{"formula": "dimolybdenum carbide", "sg": "Pbcn, no. 60", "case": "Sc dopant on a Mo site, rich limits set by the pure elements or spontaneous vacancies, ignoring other compounds", "xc": "r2SCAN", "remark": "not checked against measurements", "Sc impurity formation energy in the Mo-rich limit, referenced to bulk Sc [eV]": -1.08, "Sc impurity formation energy in the C-rich limit, referenced to bulk Sc [eV]": -1.33}
{"formula": "niobium diboride", "sg": "P6/mmm, no. 191", "case": "Sb dopant on a B site", "xc": "optB86b-vdW on r2SCAN geometries", "remark": "not checked against measurements", "solution energy of Sb relative to bulk Sb and bulk B [eV]": 9.37}
{"formula": "amorphous GeSe2", "case": "one Kr atom, at one cell's lowest site, centred 3.34 Å from the nearest atom of the undisturbed glass, closest contact Kr to Se 3.67 Å", "xc": "PBE0-D3(BJ) on r2SCAN+rVV10 geometries", "remark": "not checked against measurements; a learned potential made the glass", "E(host + dissolved gas) − E(host) − E(free gas) [eV]": -0.22}
{"formula": "a-SiOₓ, x = 1.75, with a single Rh interstitial", "case": "charge 0, mean over cells' lowest sites", "xc": "r2SCAN+rVV10 on r2SCAN geometries", "remark": "not checked against measurements; the glass is a bond-switching model", "incorporation energy with respect to bulk Rh [eV]": 2.35, "E_sol (ref. free Rh atom) [eV]": -3.44}
{"formula": "Ta4N3", "sg": "I4/mmm, no. 139", "case": "Be dopant on a Ta site, vacancy-ordered rock-salt structure, the lowest of the inequivalent sites", "xc": "RPBE on r2SCAN geometries", "remark": "not checked against measurements", "solution energy of Be relative to bulk Be and bulk Ta [eV]": 1.08}
{"formula": "an extra Rh atom in amorphous sp²-bonded BN", "case": "charge +2, Fermi level at mid-gap, mean over cells' lowest sites", "xc": "DD-PBE0 on r2SCAN geometries", "remark": "not checked against measurements; the glass is a bond-switching model; the glass settled further in some cells", "E_sol (ref. free Rh atom) [eV]": -1.85}
{"formula": "purple gold", "sg": "Fm-3m, no. 225", "case": "Os dopant on an Al site", "xc": "RPBE on r2SCAN geometries", "remark": "not checked against measurements", "solution energy of Os relative to bulk Os and bulk Al [eV]": 2.88}
{"formula": "hafnium diboride", "sg": "P6/mmm, no. 191", "case": "vanadium dopant on a Hf site, rich limits set by the pure elements or spontaneous vacancies, ignoring other compounds", "xc": "r2SCAN", "remark": "not checked against measurements; may not be converged with the cell's size", "V impurity formation energy in the Hf-rich limit, referenced to bulk V [eV]": 1.69, "V impurity formation energy in the B-rich limit, referenced to bulk V [eV]": -1.52}
{"formula": "WSi2", "sg": "I4/mmm", "case": "Sc on W's site, rich limits set by the pure elements or spontaneous vacancies, ignoring other compounds", "xc": "RPBE on r2SCAN geometries", "remark": "not checked against measurements; may not be converged with the cell's size", "Sc impurity formation energy in the W-rich limit, referenced to bulk Sc [eV]": 0.84, "Sc impurity formation energy in the Si-rich limit, referenced to bulk Sc [eV]": -0.07}
{"formula": "dinickel silicide", "sg": "Pnma, no. 62", "case": "Pd dopant on a Si site", "xc": "r2SCAN", "remark": "not checked against measurements", "solution energy of Pd relative to bulk Pd and bulk Si [eV]": 1.94}
{"formula": "interstitial Ir in a-Si:H with 10 at.% H", "case": "charge -1, Fermi level at mid-gap, mean over cells' lowest sites", "xc": "r2SCAN", "remark": "not checked against measurements; a learned potential made the glass; the glass settled further in some cells", "incorporation energy with respect to bulk Ir [eV]": -1.13, "E_sol (ref. free Ir atom) [eV]": -8.24}
{"formula": "rhodium aluminide", "sg": "Pm-3m, no. 221", "case": "Cu dopant on a Rh site, rich limits set by the pure elements or spontaneous vacancies, ignoring other compounds", "xc": "optB86b-vdW on r2SCAN geometries", "remark": "not checked against measurements", "Cu impurity formation energy in the Rh-rich limit, referenced to bulk Cu [eV]": 1.90, "Cu impurity formation energy in the Al-rich limit, referenced to bulk Cu [eV]": 0.17}
{"formula": "amorphous-phase Y2O3", "case": "one Ar atom, at one cell's lowest site, centred 2.04 Å from the nearest atom of the undisturbed glass, closest contact Ar to O 2.91 Å", "xc": "r2SCAN+rVV10", "remark": "not checked against measurements; a learned potential made the glass; bonds of the glass change", "E(host + dissolved gas) − E(host) − E(free gas) [eV]": 0.38, "ZPE correction to E_sol [eV]": 0.03}
{"formula": "gold", "sg": "Fm-3m, no. 225", "case": "one fluorine atom captured by a single vacancy, F next to 12 Au, including the vacancy's formation, F taken from F2 gas", "xc": "r2SCAN", "remark": "not checked against measurements", "E_sol (no ZPE) [eV]": -1.13}
{"formula": "added Sc atom in a-SiN:H (H content 20 at.%)", "case": "charge +2, Fermi level at mid-gap, mean over cells' lowest sites", "xc": "PBEsol on r2SCAN geometries", "remark": "not checked against measurements; the glass is a bond-switching model; the guest binds to a flaw of the glass in some cells", "incorporation energy with respect to bulk Sc [eV]": 0.04, "E_sol (ref. free Sc atom) [eV]": -4.50}
{"formula": "AlSc", "sg": "Pm-3m, no. 221", "case": "boron trapped by the aluminum vacancy, B next to 8 Sc and 6 Al, including the vacancy's formation, B taken from α-rhombohedral B, removed Al referred to the pure element", "xc": "PBEsol on rescaled r2SCAN geometries", "remark": "not checked against measurements", "E_sol (no ZPE) [eV]": 1.67}